We ran r²SCAN on rhombohedral ZnMn2TiO6 in R3 (+1.5% biaxial strain in the (0001) plane, other dimensions held) (remark: doubtful) and found that its effective mass of electrons is 2.34 m_0.